Calculated properties

Crystal, Space group, System, Functional, Result
Al₃Mo₂, No. 139, -, r2SCAN, G_H 71.34 GPa; E_Hill 185.6 GPa; elastic stiffness constant C11 192.8 GPa; elastic stiffness constant C12 148.4 GPa; elastic stiffness constant C13 109.2 GPa; elastic stiffness constant C33 280.8 GPa
Sr2Fe3O5, Cmmm, -, PET-OMat-S (machine-learned potential), G_H 41.44 GPa; E_Hill 107.6 GPa; Poisson's ratio (Voigt–Reuss–Hill average) 0.298; isotropic aggregate V_P 5.447 km/s; v_t (polycrystal) 2.923 km/s; elastic-constant Debye temperature T_D 398.8 K
Ir₂ZrTiY, No. 119, -, PET-OMAD-S (machine-learned potential), G_H 29.48 GPa; E_Hill 82.63 GPa; elastic stiffness constant C11 170.7 GPa; elastic stiffness constant C12 121.6 GPa; elastic stiffness constant C13 120.3 GPa; elastic stiffness constant C33 191.9 GPa
Ni₂PtCoRu₂, No. 99, -, PBEsol, G_H 136.8 GPa; E_Hill 352.5 GPa; elastic stiffness constant C11 485.7 GPa; elastic stiffness constant C12 157.5 GPa; elastic stiffness constant C13 212.9 GPa; elastic stiffness constant C33 371.6 GPa
ordered Mg₀.₂₅Cd₀.₂₅Hg₀.₅Te, No. 99, -, PET-MAD-S 1.6 (machine-learned potential), G_H 22.05 GPa; E_Hill 57.38 GPa; elastic stiffness constant C11 85.58 GPa; elastic stiffness constant C12 40.56 GPa; elastic stiffness constant C13 29.68 GPa; elastic stiffness constant C33 67.82 GPa
HgPtVLi, No. 216, constrained to the LiVPtZn lattice, optB88-vdW, G_H 39.79 GPa; E_Hill 113.2 GPa; elastic stiffness constant C11 259.9 GPa; elastic stiffness constant C12 237.2 GPa; elastic stiffness constant C44 85.63 GPa
Li₂SiS₂Se, No. 44, -, PET-OMAD-S (machine-learned potential), G_H 14.30 GPa; E_Hill 38.02 GPa; Poisson's ratio (Voigt–Reuss–Hill average) 0.330; isotropic aggregate V_P 4.700 km/s; v_t (polycrystal) 2.370 km/s; elastic-constant Debye temperature T_D 290.9 K
AgSr₂O₂Cl, No. 166, -, SevenNet-l3i5+D3(BJ) (machine-learned potential), G_H 17.06 GPa; E_Hill 46.50 GPa; elastic stiffness constant C11 82.70 GPa; elastic stiffness constant C12 45.29 GPa; elastic stiffness constant C13 38.94 GPa; elastic stiffness constant C33 97.04 GPa
Mo₄W₃, No. 139, -, PBEsol, G_H 136.9 GPa; E_Hill 356.2 GPa; elastic stiffness constant C11 509.2 GPa; elastic stiffness constant C12 194.8 GPa; elastic stiffness constant C13 189.2 GPa; elastic stiffness constant C33 517.3 GPa
PbTi₄N₂, No. 63, -, PET-OMAD-S (machine-learned potential), G_H 83.30 GPa; E_Hill 214.6 GPa; Poisson's ratio (Voigt–Reuss–Hill average) 0.288; isotropic aggregate V_P 6.059 km/s; v_t (polycrystal) 3.306 km/s; elastic-constant Debye temperature T_D 463.6 K
ordered Hf₀.₂₅Zr₀.₇₅Zn₂, No. 156, -, MACE-MPA-0 (machine-learned potential), G_H 49.26 GPa; E_Hill 125.6 GPa; elastic stiffness constant C11 161.2 GPa; elastic stiffness constant C12 56.98 GPa; elastic stiffness constant C13 64.17 GPa; elastic stiffness constant C33 145.5 GPa
Cs2Ba2PAs, P4mm, -, MACE-MPA-0 (machine-learned potential), G_H 6.71 GPa; E_Hill 17.11 GPa; elastic stiffness constant C11 23.75 GPa; elastic stiffness constant C12 2.12 GPa; elastic stiffness constant C13 8.33 GPa; elastic stiffness constant C33 32.72 GPa
NbScSr₂O₆, No. 225, -, SevenNet-l3i5 (machine-learned potential), G_H 83.96 GPa; E_Hill 212.5 GPa; elastic stiffness constant C11 290.9 GPa; elastic stiffness constant C12 81.35 GPa; elastic stiffness constant C44 72.38 GPa; Poisson's ratio (Voigt–Reuss–Hill average) 0.266
Mg₄RbSb₃, No. 123, -, PBE0, G_H 11.82 GPa; E_Hill 30.19 GPa; elastic stiffness constant C11 63.39 GPa; elastic stiffness constant C12 9.08 GPa; elastic stiffness constant C13 8.58 GPa; elastic stiffness constant C33 32.90 GPa
Ba₄AsTe₂Br, No. 139, constrained to the Ba₄SbTe₂Br lattice, PBEsol, G_H 15.80 GPa; E_Hill 39.32 GPa; elastic stiffness constant C11 62.72 GPa; elastic stiffness constant C12 7.89 GPa; elastic stiffness constant C13 9.30 GPa
HfNa₂F₆, No. 71, -, SevenNet-l3i5 (machine-learned potential), G_H 26.86 GPa; E_Hill 68.05 GPa; Poisson's ratio (Voigt–Reuss–Hill average) 0.267; isotropic aggregate V_P 4.161 km/s; v_t (polycrystal) 2.346 km/s; elastic-constant Debye temperature T_D 332.2 K
Pd4Pt3, Imm2, -, PET-OMat-S (machine-learned potential), G_H 41.19 GPa; E_Hill 115.5 GPa; Poisson's ratio (Voigt–Reuss–Hill average) 0.402; isotropic aggregate V_P 4.015 km/s; v_t (polycrystal) 1.625 km/s; elastic-constant Debye temperature T_D 220.3 K
RhKSe₂, No. 166, -, PET-OMat-S (machine-learned potential), G_H 28.45 GPa; E_Hill 71.85 GPa; elastic stiffness constant C11 113.7 GPa; elastic stiffness constant C12 30.77 GPa; elastic stiffness constant C13 30.16 GPa; elastic stiffness constant C33 62.55 GPa
ordered Mg₀.₂Hg₀.₈S₀.₈Se₀.₂, No. 44, -, PBEsol, G_H 15.51 GPa; E_Hill 42.70 GPa; Poisson's ratio (Voigt–Reuss–Hill average) 0.376; isotropic aggregate V_P 3.410 km/s; v_t (polycrystal) 1.519 km/s; elastic-constant Debye temperature T_D 173.3 K
CuBaPTe₄, No. 82, -, r2SCAN, G_H 7.94 GPa; E_Hill 21.44 GPa; elastic stiffness constant C11 40.38 GPa; elastic stiffness constant C12 19.10 GPa; elastic stiffness constant C13 20.58 GPa
ZrCu₄S₄, No. 121, -, SevenNet-0 (machine-learned potential), G_H 25.70 GPa; E_Hill 69.45 GPa; elastic stiffness constant C11 117.5 GPa; elastic stiffness constant C12 61.50 GPa; elastic stiffness constant C13 64.03 GPa; elastic stiffness constant C33 91.35 GPa
CsUF6, R-3, -, SevenNet-0 (machine-learned potential), G_H 10.15 GPa; E_Hill 25.43 GPa; elastic stiffness constant C11 48.84 GPa; elastic stiffness constant C12 16.90 GPa; elastic stiffness constant C13 5.91 GPa; elastic stiffness constant C33 19.31 GPa
NiMn₂Ge, No. 123, -, PET-OMat-S (machine-learned potential), G_H 65.36 GPa; E_Hill 166.0 GPa; elastic stiffness constant C11 153.8 GPa; elastic stiffness constant C12 102.8 GPa; elastic stiffness constant C13 88.50 GPa; elastic stiffness constant C33 226.0 GPa
benitoite-type BaSi₄O₉, -, -, r2SCAN, G_H 82.19 GPa; E_Hill 208.0 GPa; elastic stiffness constant C11 248.7 GPa; elastic stiffness constant C12 76.82 GPa; elastic stiffness constant C13 95.40 GPa